First-principles data

[DFT-PBE] ordered Hf₀.₅Zr₀.₅O₂ (space group I4₁/a), (001)-plane biaxial strain: +3%: E_strained − E_unstrained = 32.83 meV atom⁻¹, mean in-plane stress σ∥ (positive = tensile) = 14.54 GPa
[PET-OMat-S (machine-learned potential)] Fe₃Pt₄Ni₅ (space group Amm2), (010)-plane biaxial strain: +3%: E_strained − E_unstrained = 23.83 meV atom⁻¹, mean in-plane stress σ∥ (positive = tensile) = 9.623 GPa
[r²SCAN+D4] Ga8P3NAs4 (space group R3m), +0.75% biaxial strain in the (0001) plane: E_strained − E_unstrained = 1.364 meV atom⁻¹, mean in-plane stress σ∥ (positive = tensile) = 1.443 GPa
[MACE-MPA-0+D3(BJ) (machine-learned potential)] ordered W₀.₅Mo₀.₅Se₂ (space group Pmma), (100) plane strained biaxially by +3%, remaining dimensions unchanged: E_strained − E_unstrained = 26.73 meV atom⁻¹, mean in-plane stress σ∥ (positive = tensile) = 6.495 GPa
[WC] CoFe (space group Cmm2), (010)-plane biaxial strain: +3% (remark: doubtful: it includes the strain energy of another functional's geometry): E_strained − E_unstrained = 17.58 meV atom⁻¹
[DFT-PBE] GaS, 2D slab, uniaxial strain of +0.5% in the sheet plane, transverse to the shortest primitive vector: E_strained − E_unstrained = 0.136 meV atom⁻¹, uniaxial stress (tension positive) = 0.398 N/m
[vdW-DF-cx] ordered Cs₀.₅Rb₀.₅Cl (space group P-3m1), (0001) plane strained biaxially by +3%, remaining dimensions unchanged: E_strained − E_unstrained = 6.981 meV atom⁻¹, mean in-plane stress σ∥ (positive = tensile) = 0.919 GPa
[DFT-PBEsol] ScAlNb₂O₈ (space group C222), (010)-plane biaxial strain: +2.4%: E_strained − E_unstrained = 13.29 meV atom⁻¹, mean in-plane stress σ∥ (positive = tensile) = 7.410 GPa
[PBE+rVV10L] hexagonal-diamond Ge (space group P63/mmc), -3% biaxial strain in the (0001) plane: E_strained − E_unstrained = 22.52 meV atom⁻¹, mean in-plane stress σ∥ (positive = tensile) = -5.278 GPa
[DFT-PBE] Ge13Si3 (space group Cm), -1.5% uniaxial strain along [010]: E_strained − E_unstrained = 2.156 meV atom⁻¹, uniaxial stress (+ tensile, − compressive) = -1.927 GPa
[GFN1-xTB (tight binding)] MgZnGa₄O₈ (space group F-43m), (110)-plane biaxial strain: +1.2%: E_strained − E_unstrained = 1.740 meV atom⁻¹, mean in-plane stress σ∥ (positive = tensile) = 2.006 GPa
[DFT-PBE] Cu₂O (space group Pn-3m), (001)-plane biaxial strain: +1.5%: E_strained − E_unstrained = 0.793 meV atom⁻¹, mean in-plane stress σ∥ (positive = tensile) = 0.693 GPa